DFT results

compound  space group  system  functional  result
tetragonal Ag1 Pd5  P4/mmm, #123  -  GGA-PBEsol  volume 14.9 Å³ per atom
ZnGa2SnN4  Pmm2  neutral N interstitial, 32-atom cell  r2SCAN meta-GGA  net spin magnetisation per cell 1.031 Bohr magnetons; largest local spin magnetic moment μ_spin 0.237 Bohr magnetons
monoclinic Al3 Pd1  P21/m, #11  Zn(Al) center (3-fold site), site fraction 1/36  GGA-PBEsol  unit-cell parameter a 3.228 angstrom; unit cell dimension b 8.249 angstrom; c-axis lattice parameter 4.942 angstrom; average distance from the impurity site to the 3 nearest atoms 2.661 angstrom; relative variation of the volume per atom -0.274 %
Fe1 Sc1 Si1  -  thin film exposing the (100) face, thickness: approx. 10 Å, indexing: ordered cell  SOGGA  net magnetization 0.18 Bohr magnetons per atom
orthorhombic Al1 Ni1 Rh1 Y2  Imm2, #44  (100) facet, t_film = 8.2 Å  PET-OMat-S (machine-learned potential)  surface energy per unit area 1.30 J/m^2
tetragonal Au1 Pd1 Zr2  P4/mmm, #123  V(Au) (q = 0) center, supercell of 32 atoms  r2SCAN meta-GGA  average outward displacement of the defect's nearest neighbors -0.018 angstrom; largest displacement magnitude among host-lattice atoms 0.114 angstrom
KInH  R-3m  (11-20) surface, 5.1 Å film  r2SCAN meta-GGA  EA 2.24 eV
MoO2 (molybdenum dioxide)  -  thin film exposing the (111) face, ≈8-Å-thick layer  HSE06 hybrid DFT  net magnetization 0.67 Bohr magnetons per atom
GaAlSeS  P3m1  sheet, 1 layer  N12-SX  computed VBM–CBM gap 2.89 eV
rhombohedral Co1 Cu2 Ni1  R-3m, #166  -  GGA-PBEsol  volume 10.8 Å³ per atom
orthorhombic Al1 Hf6 In1 P2  Amm2, #38  -  GGA-PBEsol  volume 19.8 Å³ per atom
tetragonal BaAl2S4 (barium thioaluminate)  I422, #97  -  HSE06 hybrid DFT  ΔH_f -1.67 eV per atom